Calculated properties

Task: estimate the r2SCAN on r2SCAN+rVV10 geometries result for a Pca2_1 HfO₂ (010) slab in vacuum (6 cation layers) (polar axis c, 2×1 cell, bare, doped with 2 Al for Hf and 1 O vacancy per 53 Å² cell, dopants in the outermost cation layer at the face with the higher vacuum level before doping) (remark: the same calculation in r2SCAN+rVV10 missed its lab check; the doped film is only metastable with the dopants in the middle).
Answer: E_seg (referenced to the film center, negative if favorable) -0.490 eV per Al